Calculated properties

r²SCAN+rVV10 run on AgNiS4 (space group P2/c, no. 13), neutral S-on-Ni antisite defect (S_Ni), 24-atom cell, μi = μi(pure element) finished: formation energy = 1.79 eV
r²SCAN+rVV10 run on Ni2Pt2Co (space group R3m, no. 160), neutral Co-site vacancy (V_Co), 35-atom cell, μi = μi(pure element) (remark: doubtful: it includes the strain energy of another functional's geometry) finished: formation energy = 1.38 eV
MACE-MPA-0 (machine-learned potential) run on sodium aurate (space group P2_1/m, no. 11), neutral O self-interstitial (O_i), 32-atom cell, μi = μi(pure element) finished: formation energy = 0.93 eV
optB88-vdW run on PdHfSi (space group Pnma, no. 62), neutral Si-on-Pd antisite defect (Si_Pd), 24-atom cell, μi = μi(pure element) (remark: doubtful: it includes the strain energy of another functional's geometry) finished: formation energy = 2.09 eV
PET-OMAD-S (machine-learned potential) run on GaIn5PSb5 (space group Cm, no. 8), neutral Sb-site vacancy (V_Sb) (site 2 of 5), 36-atom cell, μi = μi(pure element) finished: formation energy = 1.89 eV
DFT (r2SCAN) run on ZnAl2SnO6 (space group R3), neutral Zn-on-Al antisite (site 2 of 2), 40-atom cell, from the pure elements finished: formation energy = 6.25 eV
DFT (r2SCAN) run on Ti6Zr2Si7Ge (space group Cm, no. 8), neutral Ti-site vacancy (V_Ti) (site 5 of 5), 32-atom cell, μi = μi(pure element) finished: formation energy = 3.46 eV
hybrid DFT (HSE06) run on PtTi2Si2 (space group P4/mbm, no. 127), neutral Ti-site vacancy (V_Ti), 30-atom cell, μi = μi(pure element) (remark: doubtful: it includes the strain energy of another functional's geometry) finished: formation energy = 2.40 eV